* Al(CH3)2* + RuCl2(CO)3* → Al(CH3)2Cl* + RuCl(CO)3* step on the (110) surface of RuAl with mixed Al/Ru termination: rev-vdW-DF2 (remark: this method missed its lab check; the saddle is only one stage's, and another may be higher; the barrier may be too low, as DFT didn't follow the whole path; the barrier may be far too high, as the path may not begin at the reactant's lowest pose; DFT didn't follow the whole path) ETS − EIS, with the reactants adsorbed separately as the initial state 2.42 eV
* Pca2₁ HfO2 with 12.5% Sc on cation sites, compensated by vacancies on 3.12% of O sites, (111) film at +2% biaxial strain, one quasi-random Hf28Sc4O62 cell, lowest unconstrained path found for polarization reversal in 32 formula units: HSE06 on r²SCAN+rVV10 geometries calculated electronic band gap (at the transition state) 5.37 eV
* a-InGaO (In:Ga = 1:5), O atom (bonded to 3 Ga at 1.84 to 1.98 Å), defect-free, quenched sample 7: HSE06 on r²SCAN geometries (remark: such values missed their lab check; a learned potential made the glass) ¹⁷O quadrupolar coupling constant C_Q 5.16 MHz
* the aqueous cleavage of the Zr-O bond of Zr(OH)3-OZr(OH)3 (a cluster model of ZrO2) by HF with H3O⁺, 3 further explicit waters, etchant at 1 mol/L, its parts already together, a path on which the metal first binds the new group: r²SCAN-D4/SMD//B3LYP-D4 (remark: this method missed its lab check; includes the metal's uptake of water; the metal may hold too few waters; forms with a further bridge, which can be much lower, were left out) Gibbs free energy of the product complex relative to the separated reactants at 25 °C -149.1 kJ mol⁻¹
* ZrO2:(Si,Sn) in the polar Pca2₁ phase, on 3.12% and 3.12% of cation sites respectively, stress-free, one quasi-random Zr30SiSnO64 cell, uniform polarization reversal through the tetragonal structure: r2SCAN meta-GGA (remark: not checked against measurements) energy barrier to polarisation reversal, ΔEb 7.2 meV per formula unit, energy difference between the reversed and initial states at fixed dopant positions 3.5 meV per formula unit, switched charge density along c divided by two (Ps) 38.8 μC/cm²
* thermal ALD of Ni on Ni(111) from Ni(Me-amd)2, then HI, then H2, doses: 10 Pa for 2 s then 100 Pa for 10 s then 100 Pa for 10 s, with 5 s purges, Me-amd: N,N'-dimethylacetamidinate: a mean-field microkinetic model on optB88-vdW//rev-vdW-DF2 (worse than guessing on published processes) (remark: this model missed its lab check; the model has no sink for the precursor's carbon, so any that stays limits growth; no growth of Ni; that may be false, as this functional puts deposition too far uphill) net Ni growth per cycle at 100 °C 0.00 atoms/nm², net Ni growth per cycle at 200 °C 0.00 atoms/nm², net Ni growth per cycle at 300 °C -0.095 atoms/nm²
* wurtzite aluminium nitride (P63mc, #186), Ca on the Al site complexed with Zr on the Al site, charge +1, spin 1/2, about C1 symmetry, nucleus: N with 4 Al at 1.85 to 1.91 Å, 2.78 Å from the atom with the most spin: HSE06 hybrid DFT ¹⁴N isotropic hyperfine coupling constant 3.43 MHz, axial part b of the ¹⁴N hyperfine interaction (A∥ = a_iso + 2b) 3.08 MHz, ¹⁴N NQCC 0.10 MHz, local spin population from Voronoi analysis 0.053 electrons, spin-up minus spin-down s occupation in the atom's PAW sphere 0.002 electrons, p-orbital spin population in the atom's PAW sphere 0.040 electrons
* bare Ti(0001), Ru atom (in O2Ru; bonded to 2 O, and to 2 Ti of the surface) of reacted RuO4 (split into ORu (on Ti) and 3 × O (on Ti)), coverage 0.84 per nm²: r²SCAN on r²SCAN+rVV10 geometries (remark: other products may be lower) ground-state partial charge on Ru from Bader analysis -0.35 e, Q_Bader of Ru (final state, incl. core-hole charge) -0.36 e, adsorbate Bader electron gain in the core-hole state (overstates charge transfer) 0.94
* amorphous In-Ga oxide (In:Ga = 2:1), In atom (bonded to 6 O; 3.85 Å from the defect) at an O vacancy holding one H (charge +1; as H on metal; the missing O was bonded to 4 In; nearest metals In at 2.2 Å, In at 2.2 Å, In at 2.5 Å, In at 2.6 Å and Ga at 3.6 Å): r2SCAN meta-GGA (remark: such values missed their lab check, which had only other elements; a learned potential made the glass) C_Q(¹¹⁵In) -95 MHz, quadrupolar asymmetry parameter ηQ 0.76
* interstitial H near the interface of Al2O3 on Si(001), 0.8 Å into the Si from interface 1, the upper (001) face of Si against Al2O3, bonded to 1 O at charge +1, bonded to 1 Si at charge -1: HISS (remark: one site in one model; its rebonding leaves an atom further out short of a bond; its depth differs with its charge; the same calculation in HSE06 missed its lab check) disproportionation energy U_eff for 2 D^q → D^(q+1) + D^(q−1), q = 0 -0.82 eV
* a-SiO2 with 4.1 OH/nm², reaction O-H* + O-VOCl2* → (O)2VOCl* + HCl (later ligand exchange; following O-H* + VOCl3 → O-VOCl2* + HCl; the grafted V is bonded to one O of the surface), 1.45 nm² cell: transition-state theory on RPBE//r²SCAN+rVV10 (remark: r2SCAN+rVV10 missed its lab check on barriers; one patch of a glass that a learned potential made) log10[k(100 °C)/s⁻¹], starting from the first state of the path 1.2, log10[k(200 °C)/s⁻¹], starting from the first state of the path 3.3, log10[k(300 °C)/s⁻¹], starting from the first state of the path 4.7, log10[k(400 °C)/s⁻¹], starting from the first state of the path 5.7
* monoclinic HfO2(001) hydroxylated to 7.6 bridged OH groups/nm², surface Hf atom (bonded to 6 O, and to O of the adsorbate; 1.1 Å below the adsorbate-free surface's top heavy atom) beside adsorbed atomic O, coverage 0.95 per nm²: HSE06 ΔSCF on r²SCAN+rVV10 geometries (remark: its lab check passed, but had no case like this; less sure for a transition metal in a compound) Hf 4f7/2 BE shift from the substrate signal 0.14 eV